Computed values

compound	space group	system	functional	remark	result
Pt2KSe3	#166	calculated at 600 K	r²SCAN+rVV10	-	lattice thermal conductivity (k_L) 1.7 W/m·K; lattice thermal conductivity κ_l in the absence of isotopic disorder 1.7 W/m·K; lattice thermal conductivity of a polycrystal with 100 nm grains 1.2 W/m·K; lattice thermal diffusivity α_L 1.0 mm²/s; ρc_v 1.64 MJ/(m³ K); heat-capacity-weighted anharmonic linewidth (% of frequency) 2.7
NaBa3BiO6	R-3c	at 300 K	DFT-r2SCAN	-	a-axis phonon thermal conductivity κ_ph 3.1 W/m·K; lattice thermal conductivity κ_l in the b direction 3.1 W/m·K; κ_L along c 3.4 W/m·K
Al4CdSb4S	#160	calculated at 300 K	r²SCAN+rVV10	-	lattice thermal conductivity (k_L) 13 W/m·K; lattice thermal conductivity κ_l in the absence of isotopic disorder 13 W/m·K; lattice thermal conductivity of a polycrystal with 100 nm grains 6.1 W/m·K; lattice thermal diffusivity α_L 9.7 mm²/s; ρc_v 1.33 MJ/(m³ K); heat-capacity-weighted anharmonic linewidth (% of frequency) 0.64
calcium hexaborate (CaB6O10)	#14	calculated at 600 K	DFT-r2SCAN	-	a-axis phonon thermal conductivity κ_ph 1.4 W/m·K; lattice thermal conductivity κ_l in the b direction 2.2 W/m·K; κ_L along c 1.6 W/m·K
Ca2SrS3	#164	calculated at 300 K	DFT-r2SCAN	-	lattice thermal conductivity (k_L) 9.0 W/m·K; lattice thermal conductivity κ_l in the absence of isotopic disorder 9.3 W/m·K; lattice thermal conductivity of a polycrystal with 100 nm grains 6.1 W/m·K; lattice thermal diffusivity α_L 5.8 mm²/s; ρc_v 1.57 MJ/(m³ K); heat-capacity-weighted anharmonic linewidth (% of frequency) 0.84
luzonite-type AlGa3As4	-	calculated at 600 K	DFT-r2SCAN	-	lattice thermal conductivity (k_L) 16 W/m·K; lattice thermal conductivity κ_l in the absence of isotopic disorder 16 W/m·K; lattice thermal conductivity of a polycrystal with 100 nm grains 7.7 W/m·K; lattice thermal diffusivity α_L 8.8 mm²/s; ρc_v 1.78 MJ/(m³ K); heat-capacity-weighted anharmonic linewidth (% of frequency) 0.93
Cu3BiS4	#31	calculated at 300 K	DFT-r2SCAN	metallic, and in good metals electrons carry most of the heat; the lattice part leaves out scattering by electrons, so may be too high	lattice thermal conductivity (k_L) 1.1 W/m·K; lattice thermal conductivity κ_l in the absence of isotopic disorder 1.1 W/m·K; lattice thermal conductivity of a polycrystal with 100 nm grains 0.95 W/m·K; lattice thermal diffusivity α_L 0.60 mm²/s; ρc_v 1.91 MJ/(m³ K); heat-capacity-weighted anharmonic linewidth (% of frequency) 4.1
scheelite-type strontium chromate(VI)	-	calculated at 300 K	DFT-r2SCAN	-	lattice thermal conductivity (k_L) 2.7 W/m·K; lattice thermal conductivity κ_l in the absence of isotopic disorder 2.7 W/m·K; lattice thermal conductivity of a polycrystal with 100 nm grains 2.3 W/m·K; lattice thermal diffusivity α_L 1.2 mm²/s; ρc_v 2.22 MJ/(m³ K); heat-capacity-weighted anharmonic linewidth (% of frequency) 2.5
ferrous dititanate (FeTi2O5)	#63	calculated at 600 K	r²SCAN+U	-	lattice thermal conductivity (k_L) 4.1 W/m·K; lattice thermal conductivity κ_l in the absence of isotopic disorder 4.1 W/m·K; lattice thermal conductivity of a polycrystal with 100 nm grains 3.2 W/m·K; lattice thermal diffusivity α_L 1.2 mm²/s; ρc_v 3.29 MJ/(m³ K); heat-capacity-weighted anharmonic linewidth (% of frequency) 7.2
lithium hexafluorostannate (Li2SnF6)	#136	calculated at 300 K	DFT-r2SCAN	-	lattice thermal conductivity (k_L) 2.6 W/m·K; lattice thermal conductivity κ_l in the absence of isotopic disorder 2.6 W/m·K; lattice thermal conductivity of a polycrystal with 100 nm grains 2.3 W/m·K; lattice thermal diffusivity α_L 0.86 mm²/s; ρc_v 3.04 MJ/(m³ K); heat-capacity-weighted anharmonic linewidth (% of frequency) 5.8
AlSnO4B	#62	calculated at 300 K	DFT-r2SCAN	-	a-axis phonon thermal conductivity κ_ph 6.4 W/m·K; lattice thermal conductivity κ_l in the b direction 10 W/m·K; κ_L along c 6.3 W/m·K
VMgBiO5	#14	calculated at 600 K	DFT-r2SCAN	-	a-axis phonon thermal conductivity κ_ph 1.8 W/m·K; lattice thermal conductivity κ_l in the b direction 1.6 W/m·K; κ_L along c 1.8 W/m·K
AlMgLa3Se7	#173	calculated at 300 K	r²SCAN+rVV10	-	a-axis phonon thermal conductivity κ_ph 1.2 W/m·K; lattice thermal conductivity κ_l in the b direction 1.2 W/m·K; κ_L along c 2.0 W/m·K
ZrPtBa2O6	#225	calculated at 600 K	DFT-r2SCAN	-	lattice thermal conductivity (k_L) 4.2 W/m·K; lattice thermal conductivity κ_l in the absence of isotopic disorder 4.3 W/m·K; lattice thermal conductivity of a polycrystal with 100 nm grains 3.3 W/m·K; lattice thermal diffusivity α_L 1.5 mm²/s; ρc_v 2.81 MJ/(m³ K); heat-capacity-weighted anharmonic linewidth (% of frequency) 3.5
MnFeTi2O6	P1	at 300 K	r²SCAN+U	-	a-axis phonon thermal conductivity κ_ph 7.5 W/m·K; lattice thermal conductivity κ_l in the b direction 7.6 W/m·K; κ_L along c 7.2 W/m·K
In2MgF8	#12	calculated at 300 K	DFT-r2SCAN	-	lattice thermal conductivity (k_L) 4.6 W/m·K; lattice thermal conductivity κ_l in the absence of isotopic disorder 4.6 W/m·K; lattice thermal conductivity of a polycrystal with 100 nm grains 3.6 W/m·K; lattice thermal diffusivity α_L 1.6 mm²/s; ρc_v 2.81 MJ/(m³ K); heat-capacity-weighted anharmonic linewidth (% of frequency) 3.6
FeCoCuF6	#102	calculated at 300 K	r²SCAN+U	-	a-axis phonon thermal conductivity κ_ph 3.0 W/m·K; lattice thermal conductivity κ_l in the b direction 3.0 W/m·K; κ_L along c 2.8 W/m·K
CuNa2As	#63	calculated at 300 K	DFT-r2SCAN	-	lattice thermal conductivity (k_L) 2.2 W/m·K; lattice thermal conductivity κ_l in the absence of isotopic disorder 2.2 W/m·K; lattice thermal conductivity of a polycrystal with 100 nm grains 1.8 W/m·K; lattice thermal diffusivity α_L 1.1 mm²/s; ρc_v 1.91 MJ/(m³ K); heat-capacity-weighted anharmonic linewidth (% of frequency) 2.6
disodium metasilicate (Na2SiO3)	#36	calculated at 300 K	DFT-r2SCAN	-	lattice thermal conductivity (k_L) 5.7 W/m·K; lattice thermal conductivity κ_l in the absence of isotopic disorder 5.7 W/m·K; lattice thermal conductivity of a polycrystal with 100 nm grains 4.2 W/m·K; lattice thermal diffusivity α_L 2.4 mm²/s; ρc_v 2.37 MJ/(m³ K); heat-capacity-weighted anharmonic linewidth (% of frequency) 2.6
Cd2Si2As3P	#5	calculated at 300 K	DFT-r2SCAN	-	a-axis phonon thermal conductivity κ_ph 7.7 W/m·K; lattice thermal conductivity κ_l in the b direction 8.5 W/m·K; κ_L along c 9.0 W/m·K
MnInO3	P63cm	at 600 K	r²SCAN+U	-	lattice thermal conductivity (k_L) 3.1 W/m·K; lattice thermal conductivity κ_l in the absence of isotopic disorder 3.1 W/m·K; lattice thermal conductivity of a polycrystal with 100 nm grains 2.5 W/m·K; lattice thermal diffusivity α_L 0.91 mm²/s; ρc_v 3.34 MJ/(m³ K); heat-capacity-weighted anharmonic linewidth (% of frequency) 6.5
Ga3CuAs2Se2	#115	calculated at 600 K	DFT-r2SCAN	-	lattice thermal conductivity (k_L) 4.8 W/m·K; lattice thermal conductivity κ_l in the absence of isotopic disorder 4.8 W/m·K; lattice thermal conductivity of a polycrystal with 100 nm grains 2.8 W/m·K; lattice thermal diffusivity α_L 2.6 mm²/s; ρc_v 1.83 MJ/(m³ K); heat-capacity-weighted anharmonic linewidth (% of frequency) 3.1
Al2Ba3N4	#15	calculated at 300 K	DFT-r2SCAN	-	a-axis phonon thermal conductivity κ_ph 1.6 W/m·K; lattice thermal conductivity κ_l in the b direction 2.2 W/m·K; κ_L along c 2.5 W/m·K
yttrium(III) fluoride (YF3)	#176	calculated at 300 K	DFT-r2SCAN	-	lattice thermal conductivity (k_L) 7.3 W/m·K; lattice thermal conductivity κ_l in the absence of isotopic disorder 7.3 W/m·K; lattice thermal conductivity of a polycrystal with 100 nm grains 5.2 W/m·K; lattice thermal diffusivity α_L 2.8 mm²/s; ρc_v 2.64 MJ/(m³ K); heat-capacity-weighted anharmonic linewidth (% of frequency) 2.0